| crystal | system | theory | remark | Hill average of the bulk modulus, K_H [GPa] | Hill shear modulus, G_H [GPa] |
|---|---|---|---|---|---|
| polar orthorhombic (Pca21) Hf0.5Zr0.5O2 with Bi on 12.5% of the cation sites and compensating vacancies on 3.12% of the O sites | stress-free, one quasi-random Hf14Zr14Bi4O62 cell | DFT (LDA) | not checked against measurements | 192 | 87 |
| polar orthorhombic HfO₂ (space group 29) with cation-site Sc at 6.25% and compensating O vacancies on 1.56% of the O sublattice | zero pressure, one Hf₃₀Sc₂O₆₃ SQS | DFT (r2SCAN) | not checked against measurements | 217 | 111 |
| Si-doped polar orthorhombic (Pca2_1) ZrO₂ with Si on 6.25% of the cation sites and uncompensated vacancies on 1.56% of the O sites | zero pressure, one Zr₃₀Si₂O₆₃ SQS | r2SCAN+rVV10 | not checked against measurements | 195 | 88 |
| charge-compensated Er-doped tetragonal Hf₀.₅Zr₀.₅O₂ (P42/nmc) with Er on 18.8% of cation sites and vacancies on 4.69% of O sites | zero pressure, one Hf₁₃Zr₁₃Er₆O₆₁ SQS | r2SCAN+rVV10 | not checked against measurements; the tetragonal cell is distorted, and is tetragonal only on average; nearer to cubic than to tetragonal | 208 | 90 |
| tetragonal (P42/nmc) ZrO2 with Sc on 3.12% of the cation sites and F on 1.56% of the anion sites | stress-free, one quasi-random Zr31ScO63F cell | r2SCAN+rVV10 | not checked against measurements | 191 | 75 |
| polar orthorhombic (Pca21) ZrO2 with Y on 12.5% of the cation sites and compensating vacancies on 3.12% of the O sites, with the dopants clustered on neighbouring sites | stress-free, Zr28Y4O62 cell | DFT (LDA) | not checked against measurements; the polar phase is strongly distorted | 222 | 90 |
| polar Pca2₁ phase of ZrO₂ with 12.5 cat.% Gd and 12.5 cat.% Nb | zero pressure, one Zr₂₄Gd₄Nb₄O₆₄ SQS | DFT (LDA) | not checked against measurements; uncertain, as one strain is very soft | 205 | 100 |
| polar orthorhombic HfO₂ (space group 29) with cation-site Sm at 18.8% and compensating O vacancies on 4.69% of the O sublattice | zero pressure, one Hf₂₆Sm₆O₆₁ SQS | r2SCAN+rVV10 | not checked against measurements; the polar phase is strongly distorted | 208 | 91 |
| monoclinic (P21/c) ZrO₂ with Y on 12.5% of cation sites and F on 6.25% of anion sites | zero pressure, one Zr₂₈Y₄O₆₀F₄ SQS | r2SCAN+rVV10 | not checked against measurements | 177 | 83 |
| polar orthorhombic Hf₀.₅Zr₀.₅O₂ (space group 29) with cation-site Co at 6.25% and compensating O vacancies on 3.12% of the O sublattice | zero pressure, one Hf₁₅Zr₁₅Co₂O₆₂ SQS | DFT (PBEsol) | not checked against measurements; the gap is narrow, which makes responses unsure | 204 | 93 |
| monoclinic Hf₀.₅Zr₀.₅O₂, space group P21/c, doped with gallium (6.25% of cation sites) and containing 1.56% compensating oxygen vacancies | zero pressure, one Hf₁₅Zr₁₅Ga₂O₆₃ SQS | r2SCAN+rVV10 | not checked against measurements | 181 | 89 |
| tetragonal ZrO₂ (P42/nmc) whose cation sites are 6.25% Y and 6.25% Sc and whose O sites are 3.12% vacant for charge compensation | zero pressure, one Zr₂₈Y₂Sc₂O₆₂ SQS | r2SCAN+rVV10 | not checked against measurements | 194 | 63 |
| dual cation-doped m-Hf₀.₅Zr₀.₅O₂ (P21/c) with La on 3.12% and Al on 3.12% of cation sites and charge-compensating vacancies on 1.56% of O sites | zero pressure, one Hf₁₅Zr₁₅LaAlO₆₃ SQS | r2SCAN+rVV10 | not checked against measurements | 186 | 91 |
| polar orthorhombic (Pca21) HfO2 with Mg on 6.25% of the cation sites and Ta on 12.5% of the cation sites | stress-free, one quasi-random Hf26Ta4Mg2O64 cell | DFT (r2SCAN) | not checked against measurements | 198 | 109 |
| polar orthorhombic HfO₂ (space group 29) with cation-site Gd at 12.5% and compensating O vacancies on 3.12% of the O sublattice | zero pressure, one Hf₂₈Gd₄O₆₂ SQS | hybrid DFT (HSE06) | not checked against measurements | 199 | 92 |
| polar orthorhombic ZrO₂ (space group 29) with cation-site Be at 6.25% and compensating O vacancies on 3.12% of the O sublattice | zero pressure, one Zr₃₀Be₂O₆₂ SQS | DFT (PBEsol) | not checked against measurements | 187 | 88 |